{"compound": "calcite LuBO3", "space_group": "R-3c", "method": "hybrid DFT (HSE06)", "calculated band-gap energy [eV]": 6.91}
{"compound": "AgIn5Se8", "space_group": "P-42m", "method": "DFT (r2SCAN)", "bulk modulus B_0 [GPa]": 30}
{"compound": "PtAlO4", "space_group": "I41md", "method": "DFT (r2SCAN)", "bulk modulus B_0 [GPa]": 244}
{"compound": "HfGeTe₄", "space_group": "Cmc2₁", "method": "AMSET without the carriers' screening of phonons (r2SCAN's bands fitted to HSE06's, with spin-orbit coupling)", "ratio of POP to total scattering rate for holes in the pristine crystal at T = 600 K [%]": 93, "AMSET p-type PF_best/PF_worst at 600 K and the optimal doping for the best axis": 52.8, "p-type PF_max (AMSET, best axis, 600 K) [μW/(cm K²)]": 43.8, "hole conductivity σ_p from AMSET (10¹⁹ holes/cm³, 600 K) [S/cm]": 81, "AMSET carrier mobility at a p-type doping level of 10¹⁹ cm⁻³ and T = 600 K [cm² V⁻¹ s⁻¹]": 50}
{"compound": "La₄S₃", "space_group": "Cmmm", "system": "(130)-oriented surface", "method": "DFT (r2SCAN)", "surface energy σ [J m⁻²]": 0.93}
{"compound": "Ga3BN4", "space_group": "Cm", "method": "r2SCANh", "magnetization M [Bohr magnetons per atom]": 0.00}
{"compound": "Ta₈Al", "space_group": "R3̄", "method": "r2SCAN+D4, from the optical spectrum", "free-carrier plasma frequency ω_p [eV]": 3.90}
{"compound": "CaPd₂Ga", "space_group": "P6₃/mmc", "method": "DFT (r2SCAN)", "intrinsic (phonon-limited) resistivity along the easy transport direction at room temperature [μΩ cm]": 9.21}
{"compound": "BiNiTe", "space_group": "Pmn2₁", "method": "DFT-PBEsol", "bulk modulus B_0 [GPa]": 87}
{"compound": "ordered ZrGe₀.₅Si₁.₅", "space_group": "C222₁", "method": "DFT (r2SCAN)", "atomic volume [Å3/atom]": 17.0}
{"compound": "BaZnO2", "space_group": "P3121", "method": "hybrid DFT (HSE06)", "calculated minimum direct energy gap [eV]": 4.00, "calculated E_gap with SO coupling [eV]": 3.97, "calculated density [g cm⁻³]": 5.79, "energy above the convex hull of competing phases [meV per atom]": -16}
{"compound": "TiWRe", "space_group": "P4mm", "system": "(110)-oriented surface", "method": "DFT (r2SCAN)", "E_vac − E_F [eV]": 4.73}
{"compound": "double perovskite NaLaMgWO₆", "space_group": "C2/m", "method": "DFT (r2SCAN)", "calculated density [g cm⁻³]": 6.44, "energy above the convex hull of competing phases [meV per atom]": -22, "crystal binding energy relative to isolated atoms [eV/atom]": 6.08}
{"compound": "BeTe", "space_group": "F-43m", "method": "r2SCAN's harmonic phonons, and in part a learned potential's expansion of a structure that it relaxed and DFT didn't", "band gap shift due to zero-point motion, with phonons from r2SCAN [meV]": -82, "E_g(300 K) − E_g(static) with r2SCAN phonons [meV]": -127, "temperature derivative of the energy gap at T ≈ 300 K, with r²SCAN phonons [meV/K]": -0.250}
{"compound": "Li2ZrWO6", "space_group": "R3", "method": "DFT (r2SCAN)", "high-frequency dielectric constant": 4.76, "lowest optical phonon frequency at Γ [1/cm]": 155, "top of the phonon spectrum at Γ with the LO–TO correction applied [1/cm]": 900, "mean polar phonon frequency [1/cm]": 193}
{"compound": "CoSb₂", "space_group": "P2₁/c", "system": "temperature: 300", "method": "Boltzmann equation in PET-MAD, on a structure that the potential relaxed and DFT didn't", "wave-like tunneling fraction of κ_L at room temperature from the Boltzmann transport equation with a machine learning potential [%]": 0.93, "fractional four-phonon scattering rate Γ_4/Γ_tot of heat-carrying phonons at room temperature from the Boltzmann transport equation (BTE) using an ML interatomic potential [%]": 3.3, "phonon mean free path at 50% cumulative lattice thermal conductivity at room temperature (BTE, machine-learning potential) [nm]": 97.3, "κ_lat (a axis, 300 K, MLIP-BTE) [W/m·K]": 13.34, "κ_L along b at room temperature (BTE, MLIP) [W/m·K]": 14.35, "κ_L along c at room temperature (MLIP-BTE) [W/m·K]": 14.12}